Mo(110), with half a layer of O in threefold hollows (2×1), surface Mo atom (bonded to O and 10 Mo, and to I of the adsorbate; 1.1 Å below the adsorbate-free surface's top heavy atom; one of 4 alike) beside intact adsorbed HfI4, coverage 0.89 per nm²
functional: r2SCAN+rVV10
Mo–O bond length: 2.06 angstrom
minimum Mo–Mo bond length: 2.59 angstrom
Mo-Mo bond length (max): 3.22 angstrom
r(Mo_surf–I_ads): 3.20 angstrom